Computed values

Compound; Symmetry; Case; Theory; Remark; Result
KZnAs; P6_3/mmc; hole carriers; r2SCAN + spin-orbit coupling; The undoped crystal's own electrons and holes change the coefficient by 10 μV/K or more up to 10¹⁸ per cm³ at 900 K, and the second set's often at heavier doping and lower temperature too. Those values hang on the gap, and on giving electrons and holes the same relaxation time. r2SCAN usually makes a gap too narrow. HSE06 gives these bands a gap of 1.15 eV; "Seebeck coefficient at 900 K and a carrier concentration of 1e+18 cm⁻³ 564 μV/K; Seebeck coefficient at 900 K and a carrier concentration of 1e+19 cm⁻³ 427 μV/K; Seebeck coefficient at 900 K and a carrier concentration of 1e+20 cm⁻³ 249 μV/K; Seebeck coefficient at 900 K and a carrier concentration of 1e+21 cm⁻³ 104 μV/K"
Ag3TaTe4; P-43m; n-type carriers; HSE06 + spin-orbit coupling; -; "Seebeck coefficient at 900 K and a carrier concentration of 1e+18 cm⁻³ -737 μV/K; Seebeck coefficient at 900 K and a carrier concentration of 1e+19 cm⁻³ -539 μV/K; Seebeck coefficient at 900 K and a carrier concentration of 1e+20 cm⁻³ -341 μV/K; Seebeck coefficient at 900 K and a carrier concentration of 1e+21 cm⁻³ -148 μV/K"
Ba3TiO5; I4/mcm; holes; HSE06 + spin-orbit coupling; -; "Seebeck coefficient at 900 K and a carrier concentration of 1e+18 cm⁻³ 822 μV/K; Seebeck coefficient at 900 K and a carrier concentration of 1e+19 cm⁻³ 624 μV/K; Seebeck coefficient at 900 K and a carrier concentration of 1e+20 cm⁻³ 425 μV/K; Seebeck coefficient at 900 K and a carrier concentration of 1e+21 cm⁻³ 224 μV/K"
AgTiVO5; C2/c; n-type carriers; HSE06 + spin-orbit coupling; -; "Seebeck coefficient at 900 K and a carrier concentration of 1e+18 cm⁻³ -702 μV/K; Seebeck coefficient at 900 K and a carrier concentration of 1e+19 cm⁻³ -504 μV/K; Seebeck coefficient at 900 K and a carrier concentration of 1e+20 cm⁻³ -309 μV/K; Seebeck coefficient at 900 K and a carrier concentration of 1e+21 cm⁻³ -135 μV/K"
Ag6SiO4(SO4); I4_1/amd; hole carriers; r2SCAN + spin-orbit coupling; The undoped crystal's own electrons and holes change the coefficient by 10 μV/K or more up to 10¹⁹ per cm³ at 300 K, up to 10²⁰ at 600 K and up to 10²⁰ at 900 K, and the second set's often at heavier doping and lower temperature too. Those values, of which some even have their sign reversed, hang on the gap, and on giving electrons and holes the same relaxation time. r2SCAN usually makes a gap too narrow. HSE06 gives these bands a gap of 0.90 eV; "Seebeck coefficient at 900 K and a carrier concentration of 1e+18 cm⁻³ -91 μV/K; Seebeck coefficient at 900 K and a carrier concentration of 1e+19 cm⁻³ -82 μV/K; Seebeck coefficient at 900 K and a carrier concentration of 1e+20 cm⁻³ 16 μV/K; Seebeck coefficient at 900 K and a carrier concentration of 1e+21 cm⁻³ 82 μV/K"
V2O5; C2/m; hole carriers; r2SCAN + spin-orbit coupling; -; "Seebeck coefficient at 900 K and a carrier concentration of 1e+18 cm⁻³ 848 μV/K; Seebeck coefficient at 900 K and a carrier concentration of 1e+19 cm⁻³ 650 μV/K; Seebeck coefficient at 900 K and a carrier concentration of 1e+20 cm⁻³ 452 μV/K; Seebeck coefficient at 900 K and a carrier concentration of 1e+21 cm⁻³ 254 μV/K"
C; Fd-3m; electrons; r2SCAN + spin-orbit coupling; -; "Seebeck coefficient at 900 K and a carrier concentration of 1e+18 cm⁻³ -699 μV/K; Seebeck coefficient at 900 K and a carrier concentration of 1e+19 cm⁻³ -501 μV/K; Seebeck coefficient at 900 K and a carrier concentration of 1e+20 cm⁻³ -305 μV/K; Seebeck coefficient at 900 K and a carrier concentration of 1e+21 cm⁻³ -129 μV/K"
Li2Pd; P6/mmm; n-type carriers; r2SCAN + spin-orbit coupling; The undoped crystal's own electrons and holes change the coefficient by 10 μV/K or more up to 10²¹ per cm³ at 300 K, up to 10²¹ at 600 K and up to 10²¹ at 900 K, and the second set's often at heavier doping and lower temperature too. Those values hang on the overlap, and on giving electrons and holes the same relaxation time. HSE06 gives these bands no gap; "Seebeck coefficient at 900 K and a carrier concentration of 1e+18 cm⁻³ -10 μV/K; Seebeck coefficient at 900 K and a carrier concentration of 1e+19 cm⁻³ -10 μV/K; Seebeck coefficient at 900 K and a carrier concentration of 1e+20 cm⁻³ -10 μV/K; Seebeck coefficient at 900 K and a carrier concentration of 1e+21 cm⁻³ -10 μV/K"
K2TiS3; C2/c; n-type carriers; HSE06 + spin-orbit coupling; -; "Seebeck coefficient at 900 K and a carrier concentration of 1e+18 cm⁻³ -712 μV/K; Seebeck coefficient at 900 K and a carrier concentration of 1e+19 cm⁻³ -514 μV/K; Seebeck coefficient at 900 K and a carrier concentration of 1e+20 cm⁻³ -315 μV/K; Seebeck coefficient at 900 K and a carrier concentration of 1e+21 cm⁻³ -108 μV/K"
SmIrSi3; I4mm; n-type carriers; DFT-HSE06; -; "Seebeck coefficient at 900 K and a carrier concentration of 1e+18 cm⁻³ 7 μV/K; Seebeck coefficient at 900 K and a carrier concentration of 1e+19 cm⁻³ 7 μV/K; Seebeck coefficient at 900 K and a carrier concentration of 1e+20 cm⁻³ 7 μV/K; Seebeck coefficient at 900 K and a carrier concentration of 1e+21 cm⁻³ 6 μV/K"
BaCa2Te3; P-3m1; hole carriers; r2SCAN + spin-orbit coupling; -; "Seebeck coefficient at 900 K and a carrier concentration of 1e+18 cm⁻³ 599 μV/K; Seebeck coefficient at 900 K and a carrier concentration of 1e+19 cm⁻³ 402 μV/K; Seebeck coefficient at 900 K and a carrier concentration of 1e+20 cm⁻³ 213 μV/K; Seebeck coefficient at 900 K and a carrier concentration of 1e+21 cm⁻³ 64 μV/K"
Ag2PbO2; C2/c; n-type carriers; HSE06 + spin-orbit coupling; -; "Seebeck coefficient at 900 K and a carrier concentration of 1e+18 cm⁻³ -573 μV/K; Seebeck coefficient at 900 K and a carrier concentration of 1e+19 cm⁻³ -376 μV/K; Seebeck coefficient at 900 K and a carrier concentration of 1e+20 cm⁻³ -193 μV/K; Seebeck coefficient at 900 K and a carrier concentration of 1e+21 cm⁻³ -91 μV/K"
SnO; Pca21; electrons; r2SCAN + spin-orbit coupling; -; "Seebeck coefficient at 900 K and a carrier concentration of 1e+18 cm⁻³ -691 μV/K; Seebeck coefficient at 900 K and a carrier concentration of 1e+19 cm⁻³ -494 μV/K; Seebeck coefficient at 900 K and a carrier concentration of 1e+20 cm⁻³ -301 μV/K; Seebeck coefficient at 900 K and a carrier concentration of 1e+21 cm⁻³ -140 μV/K"
PtSnSe4; P2/m; electrons; HSE06 + spin-orbit coupling; -; "Seebeck coefficient at 900 K and a carrier concentration of 1e+18 cm⁻³ -280 μV/K; Seebeck coefficient at 900 K and a carrier concentration of 1e+19 cm⁻³ -539 μV/K; Seebeck coefficient at 900 K and a carrier concentration of 1e+20 cm⁻³ -356 μV/K; Seebeck coefficient at 900 K and a carrier concentration of 1e+21 cm⁻³ -162 μV/K"
8H-SiC; P63mc; holes; r2SCAN + spin-orbit coupling; -; "Seebeck coefficient at 900 K and a carrier concentration of 1e+19 cm⁻³ 550 μV/K; Seebeck coefficient at 900 K and a carrier concentration of 1e+21 cm⁻³ 169 μV/K"
Pb2HgO2Cl2; C2/m; n-type carriers; r2SCAN + spin-orbit coupling; -; "Seebeck coefficient at 900 K and a carrier concentration of 1e+18 cm⁻³ -674 μV/K; Seebeck coefficient at 900 K and a carrier concentration of 1e+19 cm⁻³ -476 μV/K; Seebeck coefficient at 900 K and a carrier concentration of 1e+20 cm⁻³ -284 μV/K; Seebeck coefficient at 900 K and a carrier concentration of 1e+21 cm⁻³ -118 μV/K"